Computed values

PET-OMAD-S (machine-learned potential) run on SrAu2Al2 [No. 129], neutral Al on the Au site (Al_Au) (5-fold site), 40-atom cell, chemical potentials of the pure elements finished: defect formation enthalpy ΔHf = 1.25 eV
MACE-MPA-0 (machine-learned potential) run on Ti3NiAg2Al15 [Cm] finished: enthalpy of formation = -0.12 eV atom⁻¹
BEEF-vdW run on CoNb3S6 [No. 182], substitutional Sn on the Nb site (Sn_Nb) (site 1 of 2), substitution level 1/12 (remark: doubtful: a missing or small moment may come from starting with too little spin, or none) finished: density of electronic states g(E) within roughly 0.4 eV on either side of the Fermi level = 0.554 states/eV per atom
hybrid DFT (HSE06) run on TaNi4Ga(1 0 0) surface [No. 12], 8.5 Å thick finished: density of electronic states g(E) within roughly 0.2 eV on either side of the Fermi level = 0.377 states/eV per atom